First-principles data

clean Sc2O3(111) slab with the bixbyite structure, ligand transfer O* + Hacac → O-H* + acac*, which hands acac to a top Sc atom (originally bonded to 5 O), 1.67 nm² cell by r2SCAN+rVV10 -> zero-point correction to the activation barrier (from the adsorbed state) -0.09 eV, zero-point correction to the transition-state energy (relative to the separated reactants) -0.08 eV, zero-point correction to the adsorption energy before reaction 0.01 eV, zero-point correction to the reaction energy (from the separated reactants to the product) 0.01 eV
clean InAs(001)(2×4)-β2, reaction H2(g) → H* + H* (dissociative adsorption) at the two atoms of one dimer (bare As and bare As), the dimer is a top one, 2.96 nm² cell by r2SCAN+rVV10 -> zero-point correction to the activation barrier (from the adsorbed state) -0.07 eV, zero-point correction to the transition-state energy (relative to the separated reactants) 0.00 eV, zero-point correction to the adsorption energy before reaction 0.07 eV, zero-point correction to the reaction energy (from the separated reactants to the product) 0.12 eV
α-cristobalite SiO2(101) surface with 4.9 single silanol groups/nm², reaction O-TaCl4* + H2 → O-TaHCl3* + HCl (co-reactant's ligand exchange; following O-H* + TaCl5 → O-TaCl4* + HCl; the grafted Ta is bonded to one O and one OH of the surface), 1.63 nm² cell by r2SCAN+rVV10 -> zero-point correction to the activation barrier (from the adsorbed state) 0.05 eV, zero-point correction to the transition-state energy (relative to the separated reactants) 0.09 eV, zero-point correction to the adsorption energy before reaction 0.04 eV, zero-point correction to the reaction energy (from the separated reactants to the separated products) 0.06 eV
(0001) facet of LaF3, ligand transfer F* + SiF2Cl2 → Cl* + SiF3Cl, which hands Cl to a top La atom (originally bonded to 9 F), 1.33 nm² cell by r2SCAN+rVV10 (remark: other bonds change too) -> zero-point correction to the activation barrier (from the adsorbed state) -0.01 eV, zero-point correction to the reaction energy (from the separated reactants to the separated products) 0.02 eV
bare Nb(110), reaction WCl5 → WCl4* + Cl* (dissociative adsorption), 1.23 nm² cell by r2SCAN+rVV10 -> zero-point correction to the activation barrier (from the adsorbed state) -0.01 eV, zero-point correction to the transition-state energy (relative to the separated reactants) 0.01 eV, zero-point correction to the adsorption energy before reaction 0.02 eV
Ru(10-10) bearing 1.1 terrace Cl per nm², etch step *RuO3 + *Cl → RuO3Cl(g) (the Ru is an adatom, and takes Cl from the terrace), 0.92 nm² cell by r2SCAN+rVV10 (remark: r2SCAN+rVV10's magnetism here may be an artefact; the saddle may be that of another motion) -> zero-point correction to the activation barrier -0.01 eV
Si(100)-(2×1):H,OH in which every dimer carries one OH and one H and every OH sits on the same side of the row, etch step (*Si)2(*SiH)Si(OH) + HF(g) + HF(g) → (*Si)2SiF(OH) + *SiH2 + HF(g) (HF breaking the Si-Si dimer bond, with a second HF as the proton's relay), 1.18 nm² cell by r2SCAN+rVV10 (remark: the surface is metastable, as it has a lower form) -> zero-point correction to the activation barrier (from the adsorbed state) -0.18 eV, zero-point correction to the transition-state energy (relative to the separated reactants) -0.01 eV, zero-point correction to the co-adsorption energy of both molecules before reaction 0.18 eV, zero-point correction to the reaction energy (from the separated reactants to the separated products) 0.03 eV
pristine Cu(100) surface, reaction N2H4 → NHNH2* + H* (dissociative adsorption), 1.01 nm² cell by r2SCAN+rVV10 -> zero-point correction to the activation barrier (from the adsorbed state) -0.23 eV, zero-point correction to the transition-state energy (relative to the separated reactants) -0.15 eV, zero-point correction to the adsorption energy before reaction 0.08 eV, zero-point correction to the reaction energy (from the separated reactants to the product) -0.14 eV
clean InSb (110) facet, reaction CBr4(g) → CBr3* + Br* (dissociative adsorption; CBr3 goes to the Sb atom and Br to the In atom) at two bonded surface atoms (bare In and bare Sb), 1.80 nm² cell by r2SCAN+rVV10 (remark: its electronic state is in doubt) -> zero-point correction to the activation barrier (from an intermediate) 0.03 eV, zero-point correction to the transition-state energy (relative to the separated reactants) -0.02 eV
GaN (10-10) surface, otherwise clean, reaction GaCl3(g) + NH2* → NH(GaCl2)* + HCl(g) (exchange with a surface group; the two bonds swap partners) at a surface Ga atom, a neighbouring N bears H, 1.32 nm² cell by r2SCAN+rVV10 (remark: the saddle covers only part of the step) -> zero-point correction to the activation barrier (from the adsorbed state) -0.04 eV, zero-point correction to the transition-state energy (relative to the separated reactants) 0.05 eV
Ge(111), with one H on each top Ge atom, etch step (*Ge)2GeF2 → the surface without it + GeF2(g) (GeF2 leaving; once the site has reacted with 1 HF), 1.25 nm² cell by r2SCAN+rVV10 (remark: the saddle covers only part of the step; the saddle may be that of another motion) -> zero-point correction to the activation barrier -0.06 eV
H-covered AlN(0001) surface, reaction AlCH3(g) + H* → AlH(CH3)* (insertion in a surface bond) at a surface Al atom, H on three top atoms in four, 1.00 nm² cell by r2SCAN+rVV10 -> zero-point correction to the activation barrier (from the adsorbed state) -0.06 eV, zero-point correction to the transition-state energy (relative to the separated reactants) 0.07 eV, zero-point correction to the adsorption energy before reaction 0.13 eV, zero-point correction to the reaction energy (from the separated reactants to the product) 0.09 eV
otherwise clean Si0.5Ge0.5(001)-2×1, strained to the lattice of Si (−2.0%), reaction AsH2* → AsH* + H* (decomposition of an adsorbed fragment; the group's H moves to a surface Si atom that is two bonds from its site, and its As atom bonds to a surface Ge atom that is two bonds from its site) at the two atoms of one dimer (Si-AsH2 and Si-H), 2.36 nm² cell by r2SCAN+rVV10 (remark: one random arrangement of the alloy; the reference surface relaxed to a lower form) -> zero-point correction to the activation barrier -0.10 eV
otherwise clean GaN(10-10), one In in the nearest like top site (not bonded to the site), reaction NH3(g) + CH3* → NH2* + CH4(g) (exchange with a surface group; the molecule's H atom bonds to the surface group's C atom, and the rest of the molecule stays on the surface) at a surface Ga atom, a neighbouring N bears H, 1.32 nm² cell by r2SCAN+rVV10 (remark: the saddle may be that of another motion) -> zero-point correction to the activation barrier (from the adsorbed state) -0.06 eV, zero-point correction to the transition-state energy (relative to the separated reactants) 0.07 eV
six-coordinate site of α-AlF3(01-12), ligand transfer F* + AlCl(CH3)2 → CH3* + AlFCl(CH3), which hands CH3 to a top Al atom (originally bonded to 6 F; already with 2 CH3 in place of as many F), 1.92 nm² cell by r2SCAN+rVV10 (remark: other bonds change too) -> zero-point correction to the activation barrier (from the adsorbed state) 0.01 eV, zero-point correction to the transition-state energy (relative to the separated reactants) 0.04 eV, zero-point correction to the reaction energy (from the separated reactants to the separated products) 0.05 eV
hydroxylated β-Ga2O3(010) (5.8 nm⁻² terminal OH, 5.8 nm⁻² bridging OH), etch step *Ga + *OH + HF(g) + H2O(g) → *Ga-F + H2O(g) + H2O(g) (HF turning OH into H2O, with H2O as the proton's relay), 1.37 nm² cell by r2SCAN+rVV10 (remark: the saddle covers only a later part of the step) -> zero-point correction to the activation barrier (from the start of the path) -0.06 eV, zero-point correction to the transition-state energy (relative to the separated reactants) 0.15 eV